Calculated properties

α-Ga2O3 (space group R-3c), (0001) surface, 4.5 Å film by PET-MAD-S 1.6 (machine-learned potential) => surface energy 1.3 J/m2
CsI, (110) film, about 10 Å thick, with Tl for the outermost Cs by DFT (PBEsol) => ionization potential 5.7 eV
calcium diantimonide (space group Cmcm, orthorhombic) by DFT (PBEsol) => formation energy -0.7 eV/atom
CoMnSi (100) (space group Pnma, orthorhombic), film thickness 8.4 Å by DFT-LDA => work function 4.4 eV
Al3Cd2InO8 (space group R-3m, rhombohedral) by DFT-LDA => electron effective mass 0.27 m_e
C49 TiSi2 (space group Cmcm), (001) surface, 7.1 Å film by DFT-LDA => work function 4.7 eV [experimental value: TiSi2 (Fddd): work function = 4 eV]
AlGa3N4 (space group P1) by MACE-MPA-0 (machine-learned potential) => volume 11 Å³/atom
cadmium(II) oxide (110) (space group F-43m, cubic), film thickness 7.2 Å by DFT (r2SCAN) => electron affinity 5.0 eV
ordered Si0.5Ge0.25Sn0.25 (space group Cm, monoclinic), neutral Ge-site vacancy (next to 2 Ge and 2 Si), 36-atom supercell, referenced to the pure elements by DFT (PBEsol) (remark: doubtful: it includes the strain energy of another functional's geometry) => formation energy 2.9 eV
Ge2SnTe3 (space group Cm, monoclinic), Sb substitutional on Sn, substituted fraction x = 1/4 by DFT (r2SCAN) (remark: doubtful) => lattice constant c 10.62 Å, mean distance from the doped site to its 6 nearest neighbours 3.171 Å, change in volume per atom -1.238 %
NaCl-type rubidium bromide (001), film thickness 6.8 Å by DFT (PBE) => surface energy 0.1 J/m2
In5P2As2Sb (space group I-4m2) by MACE-MPA-0+D3(BJ) (machine-learned potential) => elastic constant C44 30.81 GPa, Poisson's ratio (Hill average) 0.341, Vickers hardness (empirical estimate) 3.224 GPa, longitudinal speed of sound in a polycrystal 4.096 km/s, transverse speed of sound in a polycrystal 2.014 km/s, elastic Debye temperature 220.1 K